First-principles data

| compound | system | theory | remark | result |
|---|---|---|---|---|
| the reaction Zn(C2H5)2F* + MoF4* → Mo(C2H5)F4* + Zn(C2H5)F* on Mo(110) | - | harmonic transition-state theory on optB88-vdW//rev-vdW-DF2 | the same calculation in rev-vdW-DF2 missed its lab check on barriers; the barrier may be far too high, as the path may not begin at the reactant's lowest pose; only an estimate, as no saddle converged | log10(k_rev/s⁻¹) at 300 °C, per site at unit coverages 4.8 |
| the reaction SiClOH* → SiOH* + Cl* on Si-terminated tetragonal MoSi2(112) | - | harmonic transition-state theory on r2SCAN+rVV10//rev-vdW-DF2 | the same calculation in rev-vdW-DF2 missed its lab check on barriers; the surface itself rearranges; a lower minimum than the products' lies just after the saddle | log10(k_rev/s⁻¹) at 300 °C, per site at unit coverages 6.7 |
| reaction chd* → cyclo[CH2CHCHCHCHCH]* + H* on Ru(0001) precovered with 9.8 O per nm² | 1.02 nm² cell, chd: 1,3-cyclohexadiene | harmonic transition-state theory on rev-vdW-DF2 | this method missed its lab check on clean surfaces' barriers; an adsorbed state may be short-lived | log10(k_rev/s⁻¹) at 300 °C, per site at unit coverages 8.0 |
| cleavage of iodine from surface-bound SiBrI2, with SiBrI and I both staying adsorbed, on TaSi2(10-12) terminated by silicon | - | harmonic transition-state theory on r2SCAN+rVV10//rev-vdW-DF2 | the same calculation in rev-vdW-DF2 missed its lab check on barriers; the surface itself rearranges | log10(k_rev/s⁻¹) at 300 °C, per site at unit coverages 7.5 |
| reaction Ni(Cp)* → Ni* + (Cp)* on Al/Ni-terminated NiAl(110) precovered with 12.8 Al per nm² | 0.94 nm² cell | harmonic transition-state theory on RPBE//rev-vdW-DF2 | the surface itself rearranges; the barrier may be too high, as the path starts above the reactants' lowest state; the saddle is mainly another motion than the bond's breaking | log10(k_rev/s⁻¹) at 300 °C, per site at unit coverages 0.4 |
| BH_ads → B_ads + H_ads on the (211) surface of rhodium | - | harmonic transition-state theory on rev-vdW-DF2 | this method missed its lab check on barriers; no saddle was found on the path | log10(k_rev/s⁻¹) at 300 °C, per site at unit coverages 10.6 |
| decomposition of SiH3CH3* to SiH2CH3* and H* on the Sc/Si-terminated (010) surface of ScSi indexed with c < a < b | - | harmonic transition-state theory on optB88-vdW//rev-vdW-DF2 | the same calculation in rev-vdW-DF2 missed its lab check on barriers; the program warned about an electronic state | log10(k_rev/s⁻¹) at 300 °C, per site at unit coverages 9.3 |
| surface reaction Al(CH3)2Cl(ads) + CuCl(ads) → Al(CH3)2Cl2(ads) + Cu(ads) on Al-terminated θ-CuAl2(001) | - | harmonic transition-state theory on r2SCAN+rVV10//rev-vdW-DF2 | the same calculation in rev-vdW-DF2 missed its lab check on barriers; the surface itself rearranges; further bonds break past the saddle | log10(k_rev/s⁻¹) at 300 °C, per site at unit coverages 7.3 |
| reaction Al(CH3)2(Cp)* → Al(CH3)2* + (Cp)* on Al-terminated Al3Ti(110) | - | harmonic transition-state theory on optB88-vdW//rev-vdW-DF2 | the same calculation in rev-vdW-DF2 missed its lab check on barriers; a reactant or product has no intact minimum | log10(k_rev/s⁻¹) at 300 °C, per site at unit coverages 4.6 |
| reaction Ir(MeCp)(chd)* → Ir(cyclo[C(CH2)CHCHCHCH])(chd)* + H* on Ir(211) | chd: 1,3-cyclohexadiene | harmonic transition-state theory on optB88-vdW//rev-vdW-DF2 | the same calculation in rev-vdW-DF2 missed its lab check on barriers; a pose with a barely broken bond is lower | log10(k_rev/s⁻¹) at 300 °C, per site at unit coverages -8.3 |
| surface dissociation step SiCl3CH3* + * → SiCl2CH3* + Cl* on Ni/Si-terminated NiSi(111) | - | harmonic transition-state theory on RPBE//rev-vdW-DF2 | - | log10(k_rev/s⁻¹) at 300 °C, per site at unit coverages -5.4; log10 of the reaction probability per gas-surface collision at 300 °C -14.3 |
| reaction AlH(CH3)2* + RhF6* → AlH(CH3)2F* + RhF5* on the Al/Rh-terminated RhAl(110) surface | - | harmonic transition-state theory on rev-vdW-DF2 | this method missed its lab check on barriers; a pose with a barely broken bond is lower; only an estimate, as no saddle converged | log10(k_rev/s⁻¹) at 300 °C, per site at unit coverages -22.9 |